Computed values

Task: estimate the a learned potential (on structures that it relaxed and DFT didn't) result for CaH$_3$N [#109] (ion: Ca, by: vacancy, directions: 1).
Answer: migration barrier for Ca by vacancies along the easiest path, by a learned potential 0.48 eV